According to the Boltzmann equation for a metal (on r2SCAN's electron-phonon coupling, with PBEsol's spin-orbit correction), TaZn2Ga [P4/mmm] has an electron MFP at 300 K (r²SCAN, incl. SOC correction if any) of 24.8 nm, a ρph(300 K) of 7.08 micro-ohm cm, a r2SCAN resistivity of a square wire of width 8 nm at 300 K, including any spin-orbit correction of 27.7 micro-ohm cm, a Drude relaxation time at 300 K (r2SCAN, with any spin-orbit correction) of 24.7 fs, a ratio of worst-direction to best-direction resistivity in r2SCAN, after any SOC correction of 1.12 and an electrical resistivity due to phonon scattering at 300 K in the direction of highest conductivity (r²SCAN plus any spin-orbit coupling correction) of 6.82 micro-ohm cm.
According to phonons alone in r2SCAN, at 300 K, V4AlSiC2 [P-6m2] has an electron MFP at 300 K (r²SCAN, incl. SOC correction if any) of 7.7 nm and a resistivity due to phonon scattering at 300 K, calculated with the r2SCAN functional and any correction for spin-orbit interaction of 19.33 micro-ohm cm.
At the phonons alone in r2SCAN, at 300 K level, rhodium silicide [Pnma] shows an electron MFP at 300 K (r²SCAN, incl. SOC correction if any) of 6.2 nm and a resistivity due to phonon scattering at 300 K, calculated with the r2SCAN functional and any correction for spin-orbit interaction of 50.64 micro-ohm cm.
At the phonons alone in r2SCAN, at 300 K level, BaZn3Al2 [Cmcm] shows an electron MFP at 300 K (r²SCAN, incl. SOC correction if any) of 7.6 nm and a ρph(300 K) of 35.64 micro-ohm cm.
At the phonons alone in r2SCAN, at 300 K level, MgRu2Si2 [I4/mmm] shows an electron MFP at 300 K (r²SCAN, incl. SOC correction if any) of 23.9 nm and a resistivity due to phonon scattering at 300 K, calculated with the r2SCAN functional and any correction for spin-orbit interaction of 14.47 micro-ohm cm.
According to phonons alone in r2SCAN, at 300 K, NbVGeC [P-3m1] has an electron MFP at 300 K (r²SCAN, incl. SOC correction if any) of 5.0 nm and a resistivity due to phonon scattering at 300 K, calculated with the r2SCAN functional and any correction for spin-orbit interaction of 30.61 micro-ohm cm.
At the phonons alone in r2SCAN, at 300 K level, ordered TiGe1.5Si0.5 [Pmma] shows an electron MFP at 300 K (r²SCAN, incl. SOC correction if any) of 11.8 nm and a resistivity due to phonon scattering at 300 K, calculated with the r2SCAN functional and any correction for spin-orbit interaction of 23.53 micro-ohm cm.
According to the Boltzmann equation for a metal (on r2SCAN's electron-phonon coupling, with PBEsol's spin-orbit correction), HfCuSiAs [P4/nmm] has an electron MFP at 300 K (r²SCAN, incl. SOC correction if any) of 18.2 nm, a resistivity due to phonon scattering at 300 K, calculated with the r2SCAN functional and any correction for spin-orbit interaction of 17.26 micro-ohm cm, a r2SCAN resistivity of a square wire of width 8 nm at 300 K, including any spin-orbit correction of 46.2 micro-ohm cm, a Drude relaxation time at 300 K (r2SCAN, with any spin-orbit correction) of 23.6 fs, an electrical resistivity anisotropy ratio (max/min) of 4.26 and an electron-phonon resistivity at 300 K along the direction of highest conductivity of 12.86 micro-ohm cm.